Within rev-vdW-DF2, the (010) surface of TiTaNbC3 (Imm2) (8.9 Å film) is found to have a work function of 3.96 eV.

Within GGA-PBEsol, the (10-10) surface of tungsten titanium nitride WTiN₂ (P-3m1) (film thickness 9.8 Å) is found to have a work function of 3.84 eV.

the (001) cubic zirconium nitride surface (film thickness 4.6 Å) was studied in DFT-LDA, where its work function equals 2.28 eV. Experimentally, ZrN (Fm-3m) has a work function of 3.9 eV.

the (110) FeSi-type PtAl surface (film thickness 10.4 Å) was studied in PW91, where its work function equals 4.46 eV.

Within PBE0, a Pb-for-Bi substitution in a sheet of GeBiInTe₄ (at an equibiaxial in-plane strain of +1%, 1 of every 4 replaced) (remark: doubtful: the run may have ended in a false, metastable or unconverged electronic or spin state) is found to have a work function of 5.57 eV.

Within AM05, a thin (100)-oriented layer of Rh-Co compound RhCo (approximately 8 Å in thickness, {0001}-oriented with respect to the parent hexagonal axes) is found to have a work function of 4.94 eV.

Within GGA-PBE, Nb substituting for Ta in a sheet of TaMoSe4 (25% Nb) is found to have a work function of 5.43 eV.

Within DFT-LDA, the (10-10) surface of breithauptite (nickel antimonide) (P6₃/mmc) (film thickness 10.2 Å) is found to have a work function of 4.60 eV.